Computed values

MoO2Cl2 adsorbed on bare Cu(110), coverage 0.93 per nm², intact
functional: r2SCAN+rVV10
remark: partly dissociated, with a bond stretched by over 18%; at best metastable, as a reacted form is lower in r2SCAN+rVV10
deformation energy of the surface: 0.22 eV
deformation energy of the adsorbate: 4.93 eV
interaction energy of the deformed adsorbate and surface: -8.05 eV
nonlocal dispersion term of the adsorption energy: -0.63 eV
zero-point energy change on adsorption: 0.00 eV
highest harmonic wavenumber of the adsorbate: 825 cm-1